Calculated properties

## amorphous SiO2/amorphous InGaZnO4 heterostructure, O vacancy with added N (charge +1; 0.3 Å into the amorphous InGaZnO4 from the interface; nearest its centre are N at 0.0 Å, O at 1.5 Å and Si at 1.8 Å) in a stack
PBEsol on HSE06 geometries results
remark: atoms' shifts narrowly missed their lab check; one small model of the interface; includes a wider rearrangement of the stack
initial-state ΔBE(O 1s) due to the defect (single atom, 3rd highest ΔBE of 3 site types 2.8 Å from defect center): 0.20 eV
defect-induced O 1s core-level binding energy shift (initial-state approximation, single atom at 2.8 Å from the defect centre, 2nd highest in value of 3 groups there): 0.34 eV
initial-state ΔBE(O 1s) due to the defect (single atom, highest ΔBE of 3 site types 2.8 Å from defect center): 0.45 eV
initial-state O 1s XPS shift produced by the defect at a single atomic site 2.9 Å from its center: -0.07 eV
defect-induced O 1s BE shift without final-state effects (mean of 2 atoms 3.1 Å from the defect center): 0.24 eV
initial-state In 3d XPS shift produced by the defect at a single atomic site 3.3 Å from its center: 0.43 eV